DFT results

According to WC, TiTa₂Nb₅ in No. 139 (remark: doubtful: it includes the strain energy of another functional's geometry) has an enthalpy of formation of 0.0 eV/atom.